Simulation summary

OZn2Zr4 (Pbam, no. 55) was studied in DFT (r2SCAN), where its net magnetic moment μ equals 0.00 Bohr magnetons per atom.